## (112̄0) Cr1 Rb1 Se2 surface in R3̄m, rhombohedral, 7.6 Å film
HSE06 results
calculated band gap: 1.12 eV

## B6 Sc2 Ti1 in P6/mmm, hexagonal
HSE06 results
calculated band gap: 0.00 eV

## Ba2 Ca1 Pb1 S1 Se3 in P1, triclinic
SCAN0 results
calculated band gap: 3.67 eV

## Br6 Fr2 K1 Y1 in Fm3̄m, cubic
HSE06 results
calculated band gap: 5.28 eV